First-principles data

formula & symmetry & method & a-axis length [Å] & b-axis lattice constant [Å] & lattice constant c [Å] & density ρ [g/cm³] & nearest-neighbor distance averaged over all atoms [Å] \\
\hline
KYIn2I5Cl & P1 & HSE & 8.381 & 8.685 & 8.483 & 3.732 & 3.037 \\